Within PBEsol, tetragonal CaTiB4C4 in #83 (-1% biaxial strain parallel to (001)) is found to have a calculated VBM–CBM gap of 0.00 eV.